ZrNb5In2 (P-4m2) by r²SCAN+rVV10 -> bulk modulus 149 GPa
TiSnF6 (R-3) by a symmetry test for piezoelectricity -> maximum energy harvesting figure of merit e31,f²/ε 0.0 GPa, hydrostatic piezoelectric coefficient d_h 0.0 pC/N, maximum shear piezoelectric coefficient 0.0 pC/N, largest squared coupling factor of the thickness-shear mode 0.0 %
ScTi2 (P6/mmm) by r2SCAN -> shear modulus 53 GPa, tensile modulus 130 GPa
Sc4TiO8 (Amm2) by LDA -> mean atomic volume 12.3 Å³/atom
In(OH)3 (R-3) by HSE06 -> calculated E_gap 4.64 eV [expt.: In(OH)3 (Im-3): band gap 5.17 eV]
InPSe2S2 (C2/m) by r²SCAN+rVV10 -> mean atomic volume 24.6 Å³/atom
V2O5 (Pnma) by Boltzmann equation in r²SCAN+rVV10 -> relative coherence contribution to the lattice thermal conductivity at 300 K (BTE, r2SCAN) 10.31 %, ratio of largest to smallest principal lattice thermal conductivity at 300 K from the phonon Boltzmann equation at the r²SCAN level 4.70, lowest directional κ_L at 300 K (r2SCAN+vdW) 1.60 W/(m·K), mean relative phonon linewidth at 300 K (dispersion-corrected r2SCAN) 2.6 %, mean κ_lat at T = 300 K obtained by solving the phonon Boltzmann equation with r2SCAN force constants 3.94 W/(m·K) [expt.: V2O5 (Pmmn): thermal conductivity 4.4 W/(m K) (298 K)]
ScHf4C5 (I4/m), (001) facet by r2SCAN -> electron work function 4.44 eV
ordered CdTe0.5S0.5 (P-4m2), carriers: both by HSE06 -> smallest HSE06 direct gap between the top two valence bands near the band edge 0.27 eV, HSE06 mean effective mass m* of the heavier charge carrier 0.49 m_e
PtVO4 (C2/m) by Boltzmann equation in r²SCAN+U -> off-diagonal share of the phonon thermal conductivity at 300 K in an r2SCAN+U BTE calculation 0.79 %, lattice thermal conductivity anisotropy κ_max/κ_min at 300 K (r2SCAN+U, BTE) 2.58, r2SCAN+U BTE phonon thermal conductivity κ_ph in the direction of poorest heat conduction at 300 K 10.16 W/(m·K), mean relative phonon linewidth at 300 K (BTE, r2SCAN+U) 0.77 %, average lattice thermal conductivity at 300 K (r2SCAN+U) 16.7 W/(m·K)
W3MoC3 (P63mc) by r²SCAN, from the Fermi surface -> mean free-carrier plasma frequency ω_pl 3.23 eV
Co2Al4O9 (P-3c1), start: HSE06 by GW (G0W0 from HSE06) -> calculated E_gap 4.53 eV
Na2Li2SrBi2 (R-3m), (0001) facet by r²SCAN+rVV10 -> ionization potential (IP) 2.49 eV
W2Si3As3SeS3 (P-6), temperature: 300 by r²SCAN+D4 -> isotropic average of the lattice thermal conductivity tensor at 300 K without isotopic disorder (phonon Boltzmann equation, r2SCAN meta-GGA) 58.84 W/(m·K), relative weight of four-phonon processes in the scattering of heat-conducting phonons at 300 K (r2SCAN Boltzmann transport) 6.7 %, cutoff MFP giving half of the total lattice thermal conductivity at 300 K by the BTE with the r2SCAN meta-GGA 251.5 nm
TiW3 (R-3m) by r2SCAN -> bulk modulus 259 GPa
Ba3SrGa3Al3O12Te (R3) by HSE06 -> calculated E_gap 3.29 eV
Cs2GeCl2F2 (Pnma) by DD-r²SCANH with spin-orbit coupling -> calculated E_gap 7.42 eV
AlTiSbO6 (P42nm) by r2SCAN -> shear modulus 128 GPa, tensile modulus 322 GPa
La6Mg2P3S4 (R-3m) by r²SCAN+rVV10 -> bulk modulus 82 GPa
Sr2H2O (P-3m1) by HSE06 -> calculated E_g (direct) 4.70 eV, ρ_calc 3.93 g/cm3, energy relative to the most stable decomposition products 55 meV/atom
Tl4In8SnSi2Te19 (C2), temperature: 300 by Boltzmann equation in r²SCAN+rVV10 -> mean κ_lat at T = 300 K obtained by solving the phonon Boltzmann equation with r2SCAN force constants 0.26 W/(m·K), lattice thermal conductivity along the least conductive direction at 300 K (BTE, r2SCAN) 0.22 W/(m·K), ratio of largest to smallest principal lattice thermal conductivity at 300 K from the phonon Boltzmann equation at the r²SCAN level 1.47, mean relative phonon linewidth at 300 K (dispersion-corrected r2SCAN) 4.1 %, off-diagonal share of the phonon thermal conductivity at 300 K (r2SCAN including dispersion interactions) 43 %
NdBO3 (R-3c) by r2SCAN -> enthalpy of formation -3.24 eV per atom
Ba4PbBi3O12 (R-3) by r²SCAN, for the best-conducting or the mean polarisation -> ħω_p of the lowest plasmon (most conductive polarisation or polarisation average) 1.68 eV
Zn4Zr3TiN8 (P3m1), (21-30) facet by PBEsol -> surface energy γ 1.74 J/m2